We ran r²SCAN on Ni2Pt9Au (space group P4/mmm) and found that its formation energy per atom is -0.04 eV atom⁻¹. When LaTcSiN (space group P4/nmm) is calculated with r²SCAN, the formation energy per atom is -1.07 eV atom⁻¹. When Tm3Pt2Ga9 (space group Immm) is calculated with r²SCAN, the formation energy per atom is -0.74 eV atom⁻¹. We ran r²SCAN on TlV5Se8 (space group Cm) and found that its formation energy per atom is -0.95 eV atom⁻¹. When BaTiS3 (space group Cc) is calculated with r²SCAN, the formation energy per atom is -1.95 eV atom⁻¹. We ran r²SCAN on Pt2B (space group Fddd) and found that its formation energy per atom is -0.27 eV atom⁻¹. We ran r2SCAN+rVV10 on C12H10HgSe2 (space group P2_1/c) and found that its formation energy per atom is 0.03 eV atom⁻¹. When WTe3O12 (space group P-1) is calculated with r²SCAN, the formation energy per atom is -1.26 eV atom⁻¹. When K3Se2S (space group P-62m) is calculated with r2SCAN+rVV10, the formation energy per atom is -1.11 eV atom⁻¹. We ran r²SCAN on Y2O2Te (space group P6_3/mmc) and found that its formation energy per atom is -3.17 eV atom⁻¹. We ran r²SCAN on SrPd3As2 (space group C2/m) and found that its formation energy per atom is -0.78 eV atom⁻¹. We ran r2SCAN+rVV10 on Gd2ICl5 (space group Pm) and found that its formation energy per atom is -2.48 eV atom⁻¹. When MgPd5Au6 (space group Immm) is calculated with r²SCAN, the formation energy per atom is -0.26 eV atom⁻¹. We ran r2SCAN+rVV10 on TlIn4I5 (space group R-3m) and found that its formation energy per atom is -0.51 eV atom⁻¹. When Sc2Fe9Ga8 (space group R-3m) is calculated with r²SCAN, the formation energy per atom is -0.29 eV atom⁻¹. We ran r²SCAN on CePuP2 (space group R-3m) and found that its formation energy per atom is -1.63 eV atom⁻¹. When Ta2Co3P (space group P63/mmc) is calculated with r²SCAN, the formation energy per atom is -0.41 eV atom⁻¹. When Sr2AuGe3 (space group Fmmm) is calculated with r²SCAN, the formation energy per atom is -0.72 eV atom⁻¹. When KAgTiTe3 (space group P21/m) is calculated with r2SCAN+rVV10, the formation energy per atom is -0.80 eV atom⁻¹. We ran r²SCAN on Ti4RhPd (space group Cmmm) and found that its formation energy per atom is -0.55 eV atom⁻¹. We ran r²SCAN on Ca2Ag3Al (space group P6_3/mmc) and found that its formation energy per atom is -0.32 eV atom⁻¹. When Hf2Pd2Ga3 (space group C2/m) is calculated with r²SCAN, the formation energy per atom is -0.61 eV atom⁻¹. We ran r²SCAN on BaTcH9 (space group P63/mmc) and found that its formation energy per atom is -0.30 eV atom⁻¹. We ran r²SCAN on Mg2IrGa3 (space group P6_3/mmc) and found that its formation energy per atom is -0.41 eV atom⁻¹. When ScZrPd (space group P4mm) is calculated with r²SCAN, the formation energy per atom is -0.55 eV atom⁻¹. When IrNb3S6 (space group P6_322) is calculated with r²SCAN, the formation energy per atom is -1.12 eV atom⁻¹. We ran r²SCAN on Y2RhAu3Al4 (space group P-4m2) and found that its formation energy per atom is -0.83 eV atom⁻¹. When NH4Li2Be2F7 (space group Pnma) is calculated with r²SCAN, the formation energy per atom is -2.48 eV atom⁻¹. When TeI3Br (space group Pmn2_1) is calculated with r2SCAN+rVV10, the formation energy per atom is -0.14 eV atom⁻¹. When C30H30HgN4 (space group P-1) is calculated with r2SCAN+rVV10, the formation energy per atom is 0.02 eV atom⁻¹. We ran r²SCAN on Ti2(PO4)2(SO4) (space group Cc) and found that its formation energy per atom is -2.52 eV atom⁻¹. When Ba4YNb3O12 (space group Im-3m) is calculated with r²SCAN, the formation energy per atom is -3.23 eV atom⁻¹.